Calculated properties

A vacancy of Ca next to a vacancy of F in CaF2 (Fm-3m) (in its lowest form at each charge) was studied in HSE (remark: not checked against measurements), where its change in charged-state formation energy at E_F = VBM, q = -1, hydrostatic ΔV/V = -1.5% equals 76 meV, its change in charged-state formation energy at E_F = VBM, q = -1, hydrostatic ΔV/V = +1.5% equals -87 meV, its E_f(ε) − E_f(0) for charge state q = -1 with E_F at the VBM, biaxial strain ε = -2% in the (001) plane, most favorable orientation equals 41 meV, its E_f(ε) − E_f(0) for charge state q = -1 with E_F at the VBM, biaxial strain ε = +2% in the (001) plane, most favorable orientation equals -332 meV, its formation enthalpy change of the defect in charge state -1 with uniaxial loading along [110] to -1% strain, preferred orientation, Fermi energy at the valence-band edge equals 3 meV and its formation enthalpy change of the defect in charge state -1 with uniaxial loading along [110] to +1% strain, preferred orientation, Fermi energy at the valence-band edge equals -46 meV.

Within r²SCAN+rVV10//rev-vdW-DF2, the reaction Ir(EtCp)(chd)(g) + 29/2 O2(g) → Ir(s) + 13 CO2(g) + 11/2 H2(g) + 3 H2O(g) (chd: 1,3-cyclohexadiene) (remark: this method missed its lab check, putting depositions too far uphill) is found to have a ΔE_elec of reaction of -57.71 eV, a Gibbs reaction energy at 200 °C, all gases at 1 bar each of -61.68 eV, a Gibbs reaction energy at 300 °C, all gases at 1 bar each of -62.38 eV and a Gibbs reaction energy at 400 °C, all gases at 1 bar each of -63.10 eV.

An O atom (bonded to 3 Ga at 1.87 to 1.91 Å) (the lower in coupling of 2 such) in Ga2O3 in the amorphous phase (defect-free quenched configuration #4) was studied in r²SCAN with semicore states (remark: such values missed their lab check; a learned potential made the glass), where its ¹⁷O C_Q equals 5.09 MHz.

The point defect C(i) in baddeleyite-type HfO2 (total spin moment of 0 μB in the 0 charge state and 1 μB in the -1 charge state, with a metastable structure in the -1 charge state) was studied in r²SCAN (remark: a lower electronic state was found; one charge is never the lowest (negative U); the host also self-traps holes; such energies were too low in their lab check), where its E_em for hole capture at q = -1 (vertical, if radiative) equals 1.77 eV.

the gas-phase dissociation InMe(OH2)⁺ → In(OH2) + CH3⁺ was studied in ωB97M-V//ωB97X-D3(BJ) (remark: not checked against measurements), where its dissociation energy D_0 equals 5.27 eV.

Within scalar-relativistic Hartree-Fock, a free pair of neutral beryllium and zinc atoms (lowest electronic state found, head-on collision, vs. center-of-mass energy) (remark: not checked against measurements) is found to have a minimum approach distance at an energy of 1 eV of 2.028 Å, a minimum approach distance at an energy of 3 eV of 1.690 Å, a minimum approach distance at an energy of 10 eV of 1.286 Å, a minimum approach distance at an energy of 30 eV of 0.951 Å, a minimum approach distance at an energy of 100 eV of 0.683 Å and a minimum approach distance at an energy of 300 eV of 0.4845 Å.

gaseous GeMe3(SiH3) (name: trimethyl(silyl)germane) was studied in ωB97X-D3(BJ), where its Hirshfeld partial charge on germanium equals 0.30 e, its charge per CH3 ligand (Hirshfeld) equals -0.08 e and its q_Hirshfeld(SiH3) equals -0.05 e.

Within r²SCAN, B at the Σ5 (210)[001] symmetric tilt grain boundary in bcc Mo (most stable site, one solute atom per 0.89 nm²) is found to have a shortest B-Mo distance from the solute of 2.31 Å, a net atomic charge of the B solute (Bader) of -1.04 e and a Voronoi volume of the B solute of 11.2 Å³.

The point defect Be(C) in 4H-SiC (#186) (at a cubic (k) C lattice site, total spin moment 1 μB in the +3 charge state and 0 μB in the +2 charge state) was studied in HSE06 + one-dimensional multiphonon theory (remark: it has rearranged away from the named sites; from an extrapolated curve; other routes probably dominate; such values missed their lab check badly, and real capture can be far faster), where its σ_n (direct multiphonon, 300 K, q = +3) equals 8.3e-22 cm², its σ_n (direct multiphonon, 150 K, q = +3) equals 7.6e-23 cm², its σ_n (direct multiphonon, 450 K, q = +3) equals 1.1e-20 cm², its C_n (300 K, direct multiphonon capture, defect charge q = +3 before capture) equals 1.6e-14 cm³/s and its activation energy of the electron capture cross-section near 300 K, charge state +3 equals 0.14 eV.

Within r²SCAN, A7 P (structure optimized with r2SCAN) (remark: without dispersion, so weakly bound layers or chains may lie too far apart) is found to have a ρλ along the a axis at constant λ of 36.2 ×10⁻¹⁶ Ω m², a c-axis ρ₀λ figure of merit in the constant-mean-free-path approximation of 46.6 ×10⁻¹⁶ Ω m² and a ρλ product (constant mean free path, from the direction-averaged conductivity) of 39.1 ×10⁻¹⁶ Ω m².

A Ga atom (bonded to 4 O; 3.89 Å from the defect) at interstitial H (charge -1; as H on metal; nearest metals Ga at 1.7 Å, Ga at 2.0 Å, Ga at 2.5 Å, Zn at 2.9 Å and Ga at 3.1 Å) in amorphous ternary oxide containing gallium and zinc in a mole ratio of 5 to 1 was studied in HSE06 on r²SCAN geometries (remark: such values missed their lab check; a learned potential made the glass; usually not the lowest form at this charge), where its quadrupole interaction constant C_Q of the ⁷¹Ga nucleus equals -21.6 MHz.

The reaction O-H* + Ru(C6H6)(chd) → O-Ru(C6H6)(chd·H)* (Ru(C6H6)(chd) = (benzene)(1,3-cyclohexadiene)ruthenium) at a full inhibitor layer of acetic acid (bound by AcOH + OH* → C2H3O2* + H2O; 0.7 per nm²) on SiOCH, modeled as methylated amorphous SiO2 with 2.8 Si-CH3 and 1.4 OH per nm² (in-plane cell area 1.45 nm², pressure of the gas 10 Pa) was studied in transition-state theory on rev-vdW-DF2//r²SCAN+rVV10 (remark: not checked against measurements; a spectator ligand has slipped on or left its metal; from a constrained structure, not a true saddle; one patch of a glass that a learned potential made; the product can fall back, so it assumes a further step that takes 1 s; the slab may have a lower form; with estimated vibrations), where its base-10 logarithm of the per-site net rate in s⁻¹ at 150 °C, assuming no competing reactions equals -25.9, its base-10 logarithm of the per-site net rate in s⁻¹ at 250 °C, assuming no competing reactions equals -24.0 and its base-10 logarithm of the per-site net rate in s⁻¹ at 350 °C, assuming no competing reactions equals -22.6.

Within r²SCAN, N on O's site in amorphous In-Zn oxide (In:Zn = 1:1) (at an O site originally bonded to In at 2.08 Å, In at 2.12 Å, In at 2.15 Å, Fermi level at the conduction band minimum, against ½N2 and ½O2) (remark: a learned potential made the glass; not checked against measurements, and a related check on crystals missed; one site in one model; may include the glass's own relaxation; includes a lasting rearrangement of the glass; the holes would rather be in the valence band) is found to have a formation energy in charge state +1 of 5.60 eV.

Within RPA on r²SCAN's orbitals, an Cu atom inserted into amorphous La2Hf2O7 (charge state q = +1, arithmetic mean over cells) (remark: not checked against measurements; a learned potential made the glass; from 1 of 2 cells) is found to have a ΔE_m relative to r2SCAN for migration 10 Å from the lowest site of 0.04 eV.

Ni-substituted polar orthorhombic ZrO2 with Ni on 6.25% of cation sites and 3.12% of the O sites vacant to compensate it (zero stress, single Zr30Ni2O62 SQS, lowest-energy unconstrained switching path found, 32 f.u. reversed) was studied in r²SCAN+rVV10, where its volume per cation at the transition state equals 33.72 Å³ and its calculated VBM–CBM gap (at the transition state) equals 2.02 eV.

cyclo[C(CHCH)CCCHCH] adsorbed on Si-terminated NiSi2(111) was studied in optB88-vdW//rev-vdW-DF2 (remark: the same calculation in rev-vdW-DF2 missed its lab check), where its formation energy ΔE_f with respect to gaseous CH4 and H2 equals 8.58 eV.

Within r²SCAN, H_i at the mixed-type threading dislocation (b = a+c) in GaN (#186) (slip vector 1/3⟨11-23⟩, slip plane (1-100), line sense [0001], minimum-energy core found, single defect in a cell 10.4 Å long along the line) (remark: not checked against measurements) is found to have a charge transition level ε(+1/-1) at the dislocation core, relative to the bulk VBM of 1.66 eV and a charge transition level ε(+1/-1) in the bulk, relative to the VBM of 2.22 eV.

Within rev-vdW-DF2, Si2H6 on the Si/Ti-terminated C54 TiSi2(131) surface (a < b < c setting) is found to have a ΔZPE_ads of -0.02 eV, a net adsorbate charge (Bader partitioning of the electron density) of -0.68 e, a change in work function due to adsorption of one adsorbate per 1.11 nm² of 0.18 eV and a top harmonic vibrational frequency of the adsorbed species of 2136 cm^-1.

The reaction GeCl4(g) → GeCl3* + Cl* (dissociative adsorption) at two top atoms that surface each other across a trough (bare Si and bare Si) on Si(110) surface with its remaining dangling bonds terminated by H (lateral cell area of 1.25 nm²) was studied in rev-vdW-DF2//r²SCAN+rVV10 (remark: r2SCAN+rVV10 missed its lab check on barriers), where its ΔE‡ (from the adsorbed state) equals -0.09 eV, its energy of the transition state above the separated reactants equals -0.47 eV, its reverse activation energy equals 2.52 eV and its maximum uphill energy along the reaction pathway, from any state to any later one equals 0.00 eV.

An O atom (bonded to 3 In at 2.04 to 2.06 Å) in amorphous mixed oxide of indium, gallium and zinc in the atomic proportions 10:1:1 (defect-free quenched configuration #4) was studied in r²SCAN with semicore states (remark: such values missed their lab check; a learned potential made the glass), where its ¹⁷O C_Q equals 3.96 MHz.

The 90 O atoms in amorphous mixed oxide of indium, gallium and zinc in the atomic proportions 5:1:6 (defect-free quenched configuration #4) was studied in r²SCAN (remark: such values missed their lab check; a learned potential made the glass), where its ¹⁷O C_Q magnitude averaged over all sites equals 3.05 MHz, its mean oxygen-17 quadrupolar coupling magnitude C_Q for the 23 atoms with 3 metal nearest neighbours equals 4.44 MHz and its mean oxygen-17 quadrupolar coupling magnitude C_Q for the 65 atoms with 4 metal nearest neighbours equals 2.61 MHz.

cyclo[C(CHCH3)CHCHCHCH]* + O* → cyclo[C(CHCH2)CHCHCHCH]* + OH* on Ru(0001) was studied in optB88-vdW//rev-vdW-DF2 (remark: the same calculation in rev-vdW-DF2 missed its lab check), where its E_act vs. separately adsorbed reactants equals 1.58 eV.

The (Mg(Si) + V(N)) complex in β-Si3N4 (net charge 0, electron spin 1/2, host N site with 3 bonds to Si averaging 1.73 Å, symmetry close to Cs) was studied in DD-PBE0 on HSE06 geometries (remark: this charge is never the stable one), where its net spin magnetization summed over all Mg sites equals 0.12 electrons, its net spin magnetization summed over all N sites equals 0.34 electrons and its net spin magnetization summed over all Si sites equals 0.54 electrons.

gaseous MoF2 was studied in ωB97M-V//PBE0-D3(BJ), where its spin multiplicity of the lowest-energy spin state equals 5.